When a vanadium-for-Al substitution in B2 AlRu (1 in every 16 substituted) is calculated with r²SCAN+rVV10, the DOS within ~0.4 eV of E$_F$ is 0.657 states/eV per atom.

We ran WC on a neutral Au-on-Zn antisite in AuZn [P63/mmc] (32-atom cell) (remark: doubtful: the k-mesh, or the interpolation on it, may be too coarse) and found that its DOS within ~0.4 eV of E$_F$ is 0.260 states/eV per atom.

We ran DFT (PBE) on a neutral C monovacancy in CNTi$_2$ [P4/mmm] (32 atoms per supercell) and found that its DOS within ~0.4 eV of E$_F$ is 0.331 states/eV per atom.

We ran DFT (PBE) on GaIn$_2$Te$_3$ [P$\bar{3}$m1] and found that its DOS within ~0.4 eV of E$_F$ is 0.410 states/eV per atom.